Computed values

NiCl adsorbed on Ni/Si-terminated NiSi(111) precovered with 5.2 I per nm², 1.16 nm² cell / RPBE//rev-vdW-DF2 (remark: the same calculation in rev-vdW-DF2 missed its lab check on clean surfaces; the layer rearranges into a higher form than its reference, and a lower one may exist) / formation energy referenced to solid Ni and gas-phase HCl and H2 -0.68 eV / change in E_ads with respect to the pristine surface (positive = less strongly bound) 0.93 eV
atomic H adsorbed on Al-terminated RuAl(100) precovered with 1.9 dmbd per nm², 1.61 nm² cell, dmbd: 2,3-dimethylbutadiene / RPBE//rev-vdW-DF2 (remark: the same calculation in rev-vdW-DF2 missed its lab check on clean surfaces) / formation energy relative to H2(g) -0.12 eV
O vacancy near the o-HfO2(100)/a-SiO2 interface, 3.0 Å into the orthorhombic HfO2 from interface 2, at a site bonded to 4 Hf, Fermi level at the VBM of orthorhombic HfO2, against O2 molecules / HISS (remark: one site in one model; the defect moves or rebonds away from this site; a nearby site is lower; a lower state of another sort isn't counted; not checked against measurements) / E^f (q = +2) -3.34 eV
additional H atom adsorbed on the Si-terminated (111) surface of CoSi2 carrying 6.1 preadsorbed H per nm², slab area 1.49 × 10⁻¹⁴ cm² per cell / RPBE//rev-vdW-DF2 (remark: the same calculation in rev-vdW-DF2 missed its lab check on clean surfaces) / formation energy relative to H2(g) -0.17 eV
V_O near the a-SiO2/1L-MoS2 interface, interface 2, 3.5 Å into a-SiO2, site CN = 2 (Si), ε_F at VBM of ML-MoS2, μ set by the O2 molecule / HSE06+D3(BJ) (remark: one site in one model; includes a wider rearrangement of the stack; not converged with the cell's size; not checked against measurements) / E^f (q = +2) 5.23 eV / E^f (q = +1) 5.93 eV
O_N defect near the Al2O3-on-GaN(0001) interface, 6.1 Å into the GaN from interface 2, the N face, (000-1), of GaN against Al2O3, at a site bonded to 4 Ga, Fermi level at the VBM of GaN, against O2 molecules and N2 molecules / DFT-r2SCAN (remark: one site in one model; not checked against measurements) / E^f (q = +1) -3.56 eV
O_i in the interfacial region of Si4O5N2 on Si(001), 0.1 Å into a-Si4O5N2 from interface 1, 2 Si neighbours at q = 0, 2 Si neighbours at q = -2, E_F = E_VBM(Si), vs. O2 molecules / DFT-r2SCAN (remark: one site in one model; not checked against measurements) / E^f (q = 0) -4.03 eV
an O vacancy near the interface of Al2O3 on Si(001), 2.3 Å into the amorphous Al2O3 from interface 2, the lower (001) face of Si against Al2O3, at a site bonded to 3 Al, Fermi level at the VBM of Si, against O2 molecules / HISS (remark: one site in one model; not checked against measurements) / E^f (q = 0) 6.71 eV
N_O near the a-Al2O3/a-InGa3Zn2O8 interface, 0.2 Å into the amorphous InGa3Zn2O8 from interface 1, at a site bonded to 1 Al + 1 Ga + 1 Zn, Fermi level at the VBM of amorphous InGa3Zn2O8, against N2 molecules and O2 molecules / DFT-HSE06 (remark: one site in one model; not converged with the cell's size; not checked against measurements) / E^f (q = +1) 2.51 eV
SiHCl2 adsorbed on Si-terminated PtSi(011) (axes b < a < c) precovered with 3.8 CH2CHCH2 per nm², slab area 1.58 × 10⁻¹⁴ cm² per cell / r2SCAN+rVV10//rev-vdW-DF2 (remark: the same calculation in rev-vdW-DF2 missed its lab check on clean surfaces) / formation energy referenced to gas-phase HCl, SiH4 and H2 -2.44 eV / change in E_ads with respect to the pristine surface (positive = less strongly bound) 0.41 eV
NH2NH adsorbed on Mo(321) with an Br precoverage of 6.3 nm⁻², slab area 1.11 × 10⁻¹⁴ cm² per cell / optB88-vdW//rev-vdW-DF2 (remark: the same calculation in rev-vdW-DF2 missed its lab check on clean surfaces) / formation energy with NH3(g) and H2(g) as reference states 0.16 eV / change in E_ads with respect to the pristine surface (positive = less strongly bound) 0.52 eV
Ni(CH2CHCH2) adsorbed on Ni-terminated δ-Ni2Si(100) (axes b < a < c) precovered with 8.6 SiCl per nm², slab area 1.05 × 10⁻¹⁴ cm² per cell / rev-vdW-DF2 (remark: this method missed its lab check on clean surfaces; the layer rearranges into a lower form than its reference) / formation energy referenced to solid Ni and gas-phase CH4 and H2 3.86 eV
CH2CH2I adsorbed on Ru(0001) precovered with trimethylenemethane at 2.9 per nm², 1.02 nm² cell, tmm: trimethylenemethane / RPBE//rev-vdW-DF2 (remark: the same calculation in rev-vdW-DF2 missed its lab check on clean surfaces; an adsorbed state may be short-lived) / formation energy referenced to gas-phase CH4, HI and H2 3.62 eV
NH2 on the (211) surface of iridium precovered with 1.8 CH2CHCH2 species per nm², slab area 1.09 × 10⁻¹⁴ cm² per cell / rev-vdW-DF2 (remark: this method missed its lab check on clean surfaces) / formation energy with NH3(g) and H2(g) as reference states -1.09 eV / change in E_ads with respect to the pristine surface (positive = less strongly bound) 0.22 eV
H_i in the interfacial region of Si2N2O on Si(001), depth 0.1 Å in amorphous Si2N2O measured from interface 2, 1 N bonds in the +1 charge state, 1 Si bonds in the -1 charge state, E_F at VBM(Si), chemical potential from isolated H2 / DFT-HSE06 (remark: one site in one model; its depth differs with its charge; not checked against measurements) / E^f (q = +1) -0.33 eV / E^f (q = -1) 1.63 eV
atomic H adsorbed on Al-terminated θ-CuAl2(001) precovered with 2.2 Me-amd per nm², 1.83 nm² cell, Me-amd: N,N'-dimethylacetamidinate / optB88-vdW//rev-vdW-DF2 (remark: the same calculation in rev-vdW-DF2 missed its lab check on clean surfaces; the layer has a lower arrangement that the search missed) / formation energy relative to H2(g) -0.33 eV